DFT results

## CuZn2ScSe4 (space group I-42m, #121)
LDA results
elastic stiffness constant C13: 64.22 GPa
elastic stiffness constant C33: 94.62 GPa
elastic stiffness constant C44: 24.52 GPa
polycrystalline Poisson's ratio ν (Hill average): 0.378
polycrystalline longitudinal elastic wave velocity vl: 4.330 km/s
aggregate shear-wave velocity VS: 1.916 km/s

## ordered AlP0.5As0.5 (space group R3m, #160)
PBEsol results
elastic stiffness constant C13: 42.20 GPa
elastic stiffness constant C33: 153.4 GPa
elastic stiffness constant C44: 37.41 GPa

## SnPtS4 (space group P-3m1)
PBE+D3(BJ) results
elastic stiffness constant C13: 23.13 GPa
elastic stiffness constant C33: 30.77 GPa
elastic stiffness constant C44: 16.73 GPa
polycrystalline Poisson's ratio ν (Hill average): 0.237

## PI3 (space group P63)
r²SCAN+D3(BJ) results
elastic stiffness constant C13: 4.67 GPa
elastic stiffness constant C33: 11.90 GPa
elastic stiffness constant C44: 5.11 GPa
polycrystalline Poisson's ratio ν (Hill average): 0.223

## ordered AlSe0.5S0.5 (space group P-6m2, #187)
PBE+D3(BJ) results
elastic stiffness constant C13: 9.67 GPa
elastic stiffness constant C33: 37.79 GPa
elastic stiffness constant C44: 8.96 GPa
polycrystalline Poisson's ratio ν (Hill average): 0.249

## ScAl4GaN6 (space group P3m1)
LDA results
elastic stiffness constant C13: 117.6 GPa
elastic stiffness constant C33: 338.2 GPa
elastic stiffness constant C44: 66.46 GPa

## ordered Mg0.5Hg0.5I2 (space group P-4m2, #115)
PBE+D3(BJ) results
elastic stiffness constant C13: 9.81 GPa
elastic stiffness constant C33: 14.92 GPa
elastic stiffness constant C44: 6.56 GPa
polycrystalline Poisson's ratio ν (Hill average): 0.322

## RbBiTe2 (space group P63/mmc, #194)
PBEsol results
elastic stiffness constant C13: 18.47 GPa
elastic stiffness constant C33: 45.20 GPa
elastic stiffness constant C44: 17.22 GPa
polycrystalline Poisson's ratio ν (Hill average): 0.273
polycrystalline longitudinal elastic wave velocity vl: 2.779 km/s
aggregate shear-wave velocity VS: 1.554 km/s

## Al3As2Sb (space group P3m1)
LDA results
elastic stiffness constant C13: 36.47 GPa
elastic stiffness constant C33: 133.6 GPa
elastic stiffness constant C44: 32.00 GPa
polycrystalline Poisson's ratio ν (Hill average): 0.271
empirical-model Hv: 5.525 GPa
polycrystalline longitudinal elastic wave velocity vl: 5.387 km/s

## ε-HfH2 (space group I4/mmm)
LDA results
elastic stiffness constant C13: 137.4 GPa
elastic stiffness constant C33: 189.0 GPa
elastic stiffness constant C44: 44.01 GPa
polycrystalline Poisson's ratio ν (Hill average): 0.398
polycrystalline longitudinal elastic wave velocity vl: 4.223 km/s
aggregate shear-wave velocity VS: 1.737 km/s

## TaRuCo2 (space group P4/mmm, #123)
PBEsol results
elastic stiffness constant C13: 203.9 GPa
elastic stiffness constant C33: 411.9 GPa
elastic stiffness constant C44: 188.2 GPa
Drude plasma energy ħω_p averaged over directions: 5.272 eV
intraband plasma energy for polarisation parallel to the basal plane: 5.049 eV
c-axis Drude plasma frequency: 5.692 eV

## ScYAl2O6 (space group P-3m1, #164)
PBE results
elastic stiffness constant C13: 142.5 GPa
elastic stiffness constant C33: 281.1 GPa
elastic stiffness constant C44: 130.2 GPa
polycrystalline Poisson's ratio ν (Hill average): 0.286
polycrystalline longitudinal elastic wave velocity vl: 8.540 km/s
aggregate shear-wave velocity VS: 4.679 km/s

## ordered Cd0.5Hg0.5S (space group P4/mmm, #123), fixed MgHgS2 cell
PBE results
elastic stiffness constant C13: 68.45 GPa
elastic stiffness constant C33: 130.3 GPa
elastic stiffness constant C44: 27.24 GPa

## AgTl (space group P4/mmm, #123)
r2SCAN results
remark: doubtful: it relaxed to a cell whose proportions differ from the given one's by over 8%
elastic stiffness constant C13: 49.74 GPa
elastic stiffness constant C33: 51.65 GPa
elastic stiffness constant C44: 3.05 GPa
polycrystalline Poisson's ratio ν (Hill average): 0.483
polycrystalline longitudinal elastic wave velocity vl: 2.114 km/s
aggregate shear-wave velocity VS: 0.388 km/s

## ordered AlTe0.5Se0.5 (space group R3m, #160)
LDA results
elastic stiffness constant C13: 11.99 GPa
elastic stiffness constant C33: 35.19 GPa
elastic stiffness constant C44: 9.97 GPa
polycrystalline Poisson's ratio ν (Hill average): 0.252

## C5Si (space group P-3m1, #164)
PBEsol results
elastic stiffness constant C13: 89.65 GPa
elastic stiffness constant C33: 884.8 GPa
elastic stiffness constant C44: 267.3 GPa
polycrystalline Poisson's ratio ν (Hill average): 0.143
empirical-model Hv: 45.12 GPa
polycrystalline longitudinal elastic wave velocity vl: 14.54 km/s

## ordered Sc0.5In0.25Al0.25N (space group P3m1, #156)
PBEsol results
elastic stiffness constant C13: 122.0 GPa
elastic stiffness constant C33: 154.9 GPa
elastic stiffness constant C44: 57.94 GPa

## ordered In0.25Ga0.75S (space group P3m1, #156)
PBE+D3(BJ) results
elastic stiffness constant C13: 11.98 GPa
elastic stiffness constant C33: 37.19 GPa
elastic stiffness constant C44: 10.70 GPa
polycrystalline Poisson's ratio ν (Hill average): 0.249

## ordered ZnS0.25Se0.5Te0.25 (space group I-4, #82)
PBE results
elastic stiffness constant C13: 44.17 GPa
elastic stiffness constant C33: 77.68 GPa
elastic stiffness constant C44: 36.27 GPa

## ZrSi5N8 (space group R-3m, #166)
GFN1-xTB (tight binding) results
elastic stiffness constant C13: 139.1 GPa
elastic stiffness constant C33: 440.7 GPa
elastic stiffness constant C44: 139.1 GPa
polycrystalline Poisson's ratio ν (Hill average): 0.232
polycrystalline longitudinal elastic wave velocity vl: 9.943 km/s
aggregate shear-wave velocity VS: 5.876 km/s

## dhcp Al (space group P63/mmc, #194), relaxed from P63/mmc
LDA results
elastic stiffness constant C13: 61.89 GPa
elastic stiffness constant C33: 123.4 GPa
elastic stiffness constant C44: 26.87 GPa
polycrystalline Poisson's ratio ν (Hill average): 0.338
polycrystalline longitudinal elastic wave velocity vl: 6.633 km/s
aggregate shear-wave velocity VS: 3.280 km/s
experiment: Al (Fm-3m): Poisson's ratio = 0.33 (>99.5% pure), longitudinal speed of sound = 6.42 km/s (approximate), transverse speed of sound = 3.04 km/s (approximate)

## BaSnO2 (space group P4mm, #99)
rev-vdW-DF2 results
elastic stiffness constant C13: 49.16 GPa
elastic stiffness constant C33: 52.56 GPa
elastic stiffness constant C44: 36.27 GPa
polycrystalline Poisson's ratio ν (Hill average): 0.305

## CaZn5O6 (space group R3, #146)
PBEsol results
elastic stiffness constant C13: 96.60 GPa
elastic stiffness constant C33: 149.4 GPa
elastic stiffness constant C44: 35.71 GPa
polycrystalline Poisson's ratio ν (Hill average): 0.375
polycrystalline longitudinal elastic wave velocity vl: 5.757 km/s
aggregate shear-wave velocity VS: 2.578 km/s

## TiNbC2 (space group P4/mmm)
r2SCAN results
elastic stiffness constant C13: 119.6 GPa
elastic stiffness constant C33: 645.5 GPa
elastic stiffness constant C44: 200.4 GPa
polycrystalline Poisson's ratio ν (Hill average): 0.198
polycrystalline longitudinal elastic wave velocity vl: 9.558 km/s
aggregate shear-wave velocity VS: 5.864 km/s